DFT results

Q: What does DFT-PBEsol give for CGe2Sn3 (P3m1)?
A: The a is 4.057 Å and the lattice parameter c is 10.13 Å.

Task: estimate the PET-OMat-S+D3(BJ) (machine-learned potential) result for Bi2SSeTe (R3m).
Answer: frequency of the lowest Γ-point optical mode (negative values denote imaginary frequencies) 39.76 cm^-1

Task: estimate the DFT-r2SCAN result for Sn at the Zn position (site 2 of 2) in MgO5Zn4 (I4/mmm) (sublattice concentration 1/20).
Answer: substitutional energy 3.00 eV

Task: estimate the vdW-DF-cx result for Se2V (P-3m1).
Answer: average DOS within approximately ±0.2 eV of the Fermi level 0.796 states/eV per atom, mean carrier speed at the Fermi energy 3.062 10⁵ m/s and highest spin moment of any atom 0.000 μ_B

Q: What does DFT (LDA) give for a neutral missing Sb atom (site 1 of 6) in GaInSb2 (P3m1) (supercell size: 36 atoms)?
A: The mean radial displacement of the defect's first coordination shell (positive outward) is -0.718 Å and the maximum host-atom displacement is 2.726 Å.

Task: estimate the r2SCAN+D3(BJ) result for a two-dimensional crystal of MoS4W (Cm) (2-layer) (remark: doubtful).
Answer: IP 5.52 eV

Task: estimate the PET-OMAD-S+D3(BJ) (machine-learned potential) result for BiI2SbSe2 (Pmc21).
Answer: formation energy per atom -0.55 eV/atom

Q: What does WC give for the (110) surface of zinc-blende GaAs (F-43m) (10.1 Å film)?
A: The IP is 4.94 eV.
Experimentally, it has an ionisation energy of 5.5 eV (zinc blende, single crystal, (110) face, cleaved in UHV).

Task: estimate the DFT-PBE result for the (10-11) surface of Ta2VN3 (P-62m) (9.6 Å film).
Answer: calculated E_gap 0.00 eV

Q: What does rVV10 give for a sheet of 2H-WTe2 (P63/mmc) (1 layer)?
A: The E_vac − E_CBM is 3.63 eV.

Task: estimate the DFT (LDA) result for a neutral missing O atom (5-fold site) in Ba2CuHgO4 (P4/mmm) (supercell size: 32 atoms).
Answer: average DOS within approximately ±0.4 eV of the Fermi level 0.124 states/eV per atom

Q: What does DFT-PBEsol give for the (110) MoSi4Ti surface (F222) (thickness t = 8.0 Å) (remark: doubtful: it includes the strain energy of another functional's geometry)?
A: The γ_surf is 2.71 J m-2.